First-principles data

With LDA, we obtain for InB4P3As2 in R3m (at 6 GPa) an atomic volume of 13.6 Å^3/atom.